Computed values

According to GGA-PBEsol, a neutral He interstitial in La3MnGaSe7 [P63] (24-atom cell) (remark: not the ground state) has a largest shift of a host atom of 0.204 Å.